Simulation summary

Task: estimate the r2SCAN result for BaTi₆O₁₂ (space group No. 148).
Answer: density ρ 4.60 g/cm^3, formation energy ΔEcp relative to the most competing phases 35 meV per atom, energy of cohesion 6.69 eV atom⁻¹ and electronic DOS g(EF) 0.30 per eV per atom

Q: What does r2SCAN give for TiNi12Zn3 (space group Im-3m)?
A: The modulus of elasticity in shear is 90 GPa and the Young's modulus is 233 GPa.

Task: estimate the r2SCAN result for La12GaSn2VO24 (space group R-3).
Answer: density ρ 5.91 g/cm^3, formation energy ΔEcp relative to the most competing phases 137 meV per atom and energy of cohesion 6.43 eV atom⁻¹

Q: What does r²SCAN+D4 give for Y2CBr2 (space group P-3m1)?
A: The total magnetic moment per atom is 0.00 μB per atom.

Task: estimate the r²SCAN+rVV10 result for EuMg₃(BF₄)₈ (space group No. 12).
Answer: bulk modulus K 29 GPa

Task: estimate the HSE06 result for Zn₄Be₆Ge₃Si₇N₂₀ (space group No. 4).
Answer: ΔEf -0.92 eV atom⁻¹

Task: estimate the r2SCAN result for Zr2MoCN (space group Pmma).
Answer: bulk modulus K 247 GPa

Task: estimate the DD-r²SCANH with spin-orbit coupling result for zinc metagermanate ilmenite.
Answer: calculated Eg 5.61 eV

Q: What does r2SCAN give for Ba₂PtAu₂ (space group No. 64)?
A: The modulus of elasticity in shear is 16 GPa and the Young's modulus is 43 GPa.

Task: estimate the r²SCAN, against HSE06's band edges result for Ni on the Cu site in Rb₂Cu₂TeS (space group No. 59).
Answer: donor ionisation energy (EC − ED) 2.13 eV, acceptor level position above Ev 1.86 eV, deepest defect level measured from the nearest band edge 0.68 eV, photon energy at the acceptor emission maximum 1.53 eV and classical capture barrier 1.76 eV

Task: estimate the LDA result for Nb₅Sn₄ (space group No. 87).
Answer: density ρ 8.75 g/cm^3, formation energy ΔEcp relative to the most competing phases 161 meV per atom and electronic DOS g(EF) 0.52 per eV per atom

Q: What does a learned potential, on a structure that the potential relaxed and DFT didn't give for ScTiAl (space group No. 139)?
A: The volume after relaxation with a machine-learning interatomic potential instead of DFT is 19.83 Å³ per atom, the MLIP formation energy (MLIP-relaxed structure, no DFT relaxation) is -0.238 eV atom⁻¹ and the energy relative to competing phases from a machine-learning potential, on a geometry optimized with the potential but not with DFT is 108 meV per atom.

Q: What does r2SCAN give for BaWS4 (space group P21/c)?
A: The total magnetic moment per atom is 0.00 μB per atom.

Q: What does r²SCAN+rVV10 give for interstitial H in Na₂YBiTe₄ (space group No. 10)?
A: The binding energy of a single interstitial H atom is -1.62 eV, the relaxation volume Ω_rel of an interstitial hydrogen atom is 1.0 Å³ and the ΔM_tot of the cell on adding one H atom is 0.97 Bohr magnetons.

Q: What does r2SCAN give for Tc4Pd3Zn (space group P-6m2)?
A: The total magnetic moment per atom is 0.00 μB per atom.

Q: What does r²SCAN+rVV10 give for the (0001) face of Ga₂AlS₄ (space group No. 194)?
A: The ionization potential (semilocal DFT) is 7.62 eV and the χ (semilocal DFT) is 5.85 eV.

Task: estimate the r2SCAN result for Ba₄PtCu₃ (space group No. 38).
Answer: modulus of elasticity in shear 11 GPa and Young's modulus 27 GPa

Task: estimate the r²SCAN, harmonic result for RbKSi₂ (space group No. 195).
Answer: lowest zone-center optical phonon frequency from r2SCAN (imaginary modes shown as negative) 31 cm^-1, r2SCAN maximum zone-center phonon frequency without the nonanalytic correction 494 cm^-1, min. cell-doubling phonon freq. (r2SCAN, imaginary as negative) 36 cm^-1, wavenumber of the largest imaginary mode at the r²SCAN level (written as negative, 0 if absent) 0 cm^-1, r²SCAN maximum phonon frequency ω_max 494 cm^-1 and mean vibrational frequency from the r²SCAN functional 159 cm^-1

Task: estimate the r2SCAN result for the (213) face of Rh₂TiSn (space group No. 139).
Answer: work function Φ 3.95 eV

Task: estimate the r2SCAN result for the (20-21) face of D019 yttrium trialuminide (space group No. 194).
Answer: surface energy per unit area 1.31 J/m^2

Q: What does r2SCAN give for GdHS (space group No. 187)?
A: The modulus of elasticity in shear is 70 GPa and the Young's modulus is 169 GPa.

Task: estimate the r²SCAN+U result for Mo7Si16AsO48 (space group P2).
Answer: density ρ 3.83 g/cm^3 and formation energy ΔEcp relative to the most competing phases 95 meV per atom

Q: What does r2SCAN give for SrCaMgTeO₆ (space group No. 7)?
A: The modulus of elasticity in shear is 79 GPa and the Young's modulus is 199 GPa.

Task: estimate the r2SCAN result for CoNiAl₂ (space group No. 225).
Answer: largest atom-resolved magnetic moment 1.07 Bohr magnetons, saturation magnetization 0.30 T, unsigned degree of spin polarisation at EF 43 % and E(lowest non-FM order) − E(FM) 42 meV per magnetic atom